Computed values

Formula	Space group	Functional	Remark	Energy of mixing from MnPd5Ni6 and MnAu5Ni6 in the Pmm2 structure [meV/atom]
Ni6Au3Pd2Mn	Pmm2, no. 25	BEEF-vdW	doubtful: it includes the strain energy of another functional's geometry	-7.069